[HSE06] In2Sn17 in C2: computed band-gap energy = 0.7 eV
[PBEsol] LiPd2CuH in P4/mmm: electrical resistivity of a square nanowire 8 nm wide at room temperature = 19.1 uOhm cm
[r2SCAN+rVV10] KF2 in C2/m: magnetic moment per atom = 0.0 Bohr magnetons per atom
[HSE06] LiBeH3 in C2: computed minimum direct energy gap = 6.23 eV
[r2SCAN+rVV10] NaBa(N3)2F in I4/mcm: crystal density = 3.05 g/cm3, cohesive energy E_c = 4.47 eV per atom
[phonons alone in r2SCAN, at 300 K] Heusler MgPd2In: electron mean free path λ at room temperature (r2SCAN) = 16.1 nm
[r2SCAN+rVV10] Cs2BaHg2F4 in P-1: magnetic moment per atom = 0.0 Bohr magnetons per atom
[HSE06] Na4MgW3O12 in Cc: computed minimum direct energy gap = 6.16 eV
[Boltzmann equation in PET-OMAD, on a structure that the potential relaxed and DFT didn't] HgSc2S4 in Fd-3m, temperature: 300, grain: 50: average phonon thermal conductivity at room temperature from Boltzmann transport with an ML potential = 2.16 W/(m K), phonon thermal conductivity in the direction of highest conductivity at room temperature from Boltzmann transport calculations with an ML potential = 2.16 W/(m K), min. principal κ_L (300 K, BTE, MLIP) = 2.16 W/(m K), lattice thermal conductivity anisotropy ratio κ_max/κ_min at room temperature (BTE, machine-learned potential) = 1.00, average lattice thermal conductivity without isotope scattering at room temperature from the Boltzmann transport equation with a machine-learned interatomic potential = 2.16 W/(m K), avg. phonon linewidth/frequency (300 K, BTE, ML potential) = 2.6 %
[r2SCAN] Rh5Zn2Ga37 in P422, wavelength: 633, thickness: 10: b* value = 1, metric chroma (C*) = 1, fraction of incident solar radiation absorbed by a flat surface = 28 %, daylight transmittance at a film thickness of 10 nm = 12 %, hyperbolic bandwidth = 0.00 eV, reflectance contrast between polarisations at 633 nm = 3 points
[r2SCAN+D4, averaged at 300 K] alpha-TiNBr in Pmmn: average effective mass of holes = 0.40 m_0
[r2SCAN] BaIr2BP in P4/nmm: line resistivity at 8 nm linewidth and 300 K (square cross-section, r2SCAN) = 60.0 uOhm cm